First-principles data

crystal & space group & case & theory & remark & electron affinity χ [eV] & observed \\
\hline
NaAgF2 & C2/m & (100) surface, 5.4 Å film & LDA & - & 4.04 & - \\
CuSSb & Pnma, no. 62 & (010) slab, 5.9 Å thin film & HISS & - & 4.22 & - \\
Ba2Se3 & P-1 & (010) surface, 19.6 Å film & HISS & - & 1.54 & - \\
copper bismuth oxide CuBiO$_3$ & - & film, in (001) orientation,, slab thickness of about 13 Å, surface indexed in the ordered cell & PBEsol+D3(BJ) & - & 4.95 & - \\
cesium yttrium manganese bromide CsYMnBr$_6$ & P312, no. 149 & (11$\bar{2}$0) slab, 10.5 Å thin film & PBEsol & - & 3.64 & - \\
AsFeTe & P2$_1$/c, no. 14 & (010) slab, 9.1 Å thin film & EV93 & - & 4.52 & - \\
Mg$_2$O$_4$Si & Fddd, no. 70 & (001) slab, 13.5 Å thin film & SCAN+rVV10 & - & 3.15 & - \\
Pb4CdS3Se2 & I4mm & (100) surface, 4.2 Å film & PBEsol & - & 3.43 & - \\
zirconium sulfide ZrS$_2$ & R$\bar{3}$m, no. 166 & two-dimensional crystal, 2-layer & HISS & - & 5.21 & - \\
PdLi$_{2}$I$_{6}$ & P$\bar{3}$1m & nanosheet, 1 layer & HSE06+D3 & - & 5.17 & - \\
sodium uranium oxide Na$_2$UO$_4$ & Pbam, no. 55 & (100) slab, 14.2 Å thin film & PBEsol & - & 4.01 & - \\
GaIn$_2$P$_2$Sb & I$\bar{4}$m2, no. 119 & (100) slab, 8.4 Å thin film & r²SCAN & - & 3.97 & - \\
MoSSe & R3m & sheet, 4 layers & HISS & doubtful & 3.63 & - \\
α-IrLi$_2$O$_3$ & - & (010) slab, 8.4 Å thin film & LDA & - & 5.24 & - \\
gallium sulfide Ga$_2$S$_3$ & Cm, no. 8 & (010) slab, 7.3 Å thin film & WC & doubtful: the cells may differ in a second way, such as a distortion that only some of them made, so their differences needn't come from the stated change & 3.78 & - \\
bismuth gallium oxide BiGaO$_3$ & P2$_1$/c, no. 14 & (001) slab, 15.1 Å thin film & HISS+SOC & - & 2.51 & - \\
potassium thallium oxide KTlO$_2$ & R$\bar{3}$m, no. 166 & (11$\bar{2}$0) slab, 8.6 Å thin film & HISS & - & 2.62 & - \\
strontium calcium sulfide SrCa$_5$S$_6$ & C2/m, no. 12 & (010) slab, 18.1 Å thin film & rev-vdW-DF2 & - & 2.86 & - \\
BaCuBSe3 & C2/m & (100) surface, 10.3 Å film & HSE12s+SOC & doubtful: the cells may differ in a second way, such as a distortion that only some of them made, so their differences needn't come from the stated change & 2.60 & - \\
sodium gold cobalt oxide Na$_2$AuCoO$_4$ & Amm2, no. 38 & (010) slab, 9.0 Å thin film & HSE06 & not the ground state & 3.08 & - \\
ordered Tl$_2$S$_{0.5}$Se$_{0.5}$ & C2/m, no. 12 & (010) slab, 6.5 Å thin film & r²SCAN & - & 3.28 & - \\
orthorhombic CsMnO$_4$ & - & (001) slab, 4.0 Å thin film & HISS+SOC & - & 4.63 & - \\
Pb4SnTe5 & I4/mmm & (100) surface, 9.1 Å film & HSEsol & - & 3.79 & - \\
magnesium lead sulfide Mg$_2$PbS$_3$ & - & film, in (11$\bar{2}$0) orientation,, thickness t ≈ 8 Å (ordered-cell indices), Zn substitution at the outermost Pb sites & optB86b-vdW & - & 4.45 & - \\
RbNa$_2$Bi intermetallic & Fm$\bar{3}$m, no. 225 & (110) slab, 11.3 Å thin film & HISS & - & 2.36 & - \\
strontium titanium oxide SrTiO$_3$ & P2$_1$/m, no. 11 & (100) slab, 21.5 Å thin film & PBEsol & - & 2.19 & SrTiO3 (Pm-3m): electron affinity = 3.9 eV \\
SrLaAuSTe2 & Cmcm & (010) surface, 21.6 Å film & HSE06 & - & 2.70 & - \\
Al$_4$GaN$_2$P$_3$ & I$\bar{4}$m2, no. 119 & (100) slab, 7.2 Å thin film & r²SCAN+D3(BJ) & - & 3.93 & - \\
Cd$_3$HgS$_3$Se & Cm, no. 8 & (010) slab, 4.2 Å thin film & r²SCAN & - & 3.79 & - \\
Sr2ZnWO6 & I4/m & (100) surface, 5.5 Å film & HSE12s & - & 1.40 & - \\
WMoTe2SSe & - & sheet & PBE0@PBE & doubtful & 3.17 & - \\
ordered Ba$_{0.5}$Ca$_{1.5}$Ge & Pmc2$_1$, no. 26 & (110) slab, 13.0 Å thin film & rev-vdW-DF2 & - & 2.41 & - \\